With optB86b-vdW, we obtain for a 6-layer stack of BN in Ab Bc Ab Ca Bc Ca stacking (stacking listed bottom to top, anions in uppercase) (remark: not checked against measurements) a vdW gap d_vdW between layers 1 and 2 from the bottom (atomic plane to atomic plane) of 3.258 Å, a vdW gap d_vdW between layers 2 and 3 from the bottom (atomic plane to atomic plane) of 3.249 Å, a vdW gap d_vdW between layers 3 and 4 from the bottom (atomic plane to atomic plane) of 3.249 Å, a vdW gap d_vdW between layers 4 and 5 from the bottom (atomic plane to atomic plane) of 3.247 Å and a vdW gap d_vdW between layers 5 and 6 from the bottom (atomic plane to atomic plane) of 3.255 Å.

With rev-vdW-DF2, we obtain for a 4-layer GaSe slab in the AbbA/BccB/CbbC/BccB stacking order (stacking listed bottom to top, anions in uppercase) (remark: not checked against measurements; sensitive to the choice of valence shells) a vdW gap d_vdW between layers 1 and 2 from the bottom (atomic plane to atomic plane) of 3.213 Å, a vdW gap d_vdW between layers 2 and 3 from the bottom (atomic plane to atomic plane) of 3.251 Å and a vdW gap d_vdW between layers 3 and 4 from the bottom (atomic plane to atomic plane) of 3.259 Å.